According to revTPSS, Sr3AsSb [Pm-3m] (at 1.5 GPa) has a volume per atom of 37.8 Å3/atom. According to DFT-r2SCAN, ZnIn2SiO6 [I4/m] has a calculated band gap Eg of 1.35 eV. At the DFT-PBE level, TiSnTe4 [P2/m] shows a density of states N(E) averaged over approximately EF ± 0.2 eV of 0.502 states/eV per atom. At the PET-OMat-S (machine-learned potential) level, Cd2PF [R-3m] (at 2.5 GPa) shows a volume per atom of 16.6 Å3/atom. According to PBE+D3(BJ), SbB7P8 [Pmm2] has an E_form of 0.31 eV per atom. At the DFT-PBEsol level, La2AlTaO7 [Cmmm] shows an E_form of -2.85 eV per atom. At the DFT-PBEsol level, Cd2Zn2S3Se [P3m1] shows a unit-cell parameter a of 3.993 angstrom, a lattice constant c of 13.18 angstrom, a crystallographic density Dx of 4.843 g/cm³ and a mean nearest-neighbour distance of 2.401 angstrom. According to DFT (LDA), BiTaC2 [R3m] (remark: doubtful: the cell is unstable against strain in DFT) has an elastic stiffness c11 of 211.4 GPa, an elastic stiffness c12 of 90.26 GPa, an elastic stiffness c13 of 16.20 GPa, an elastic stiffness c33 of 45.22 GPa and an elastic stiffness c44 of -12.40 GPa.